First-principles data

CaHgPH (P6_3mc, no. 186) by HSE06 -> computed smallest direct gap 1.492 eV
Pb2FeBiO6 (Fm-3m, no. 225), in the Ba2FeBiO6 lattice by PBEsol -> density of states within about 0.2 eV of the Fermi level 0.163 states/eV per atom, spin polarisation near the Fermi level -83.95 %, largest spin moment on one atom 2.456 μB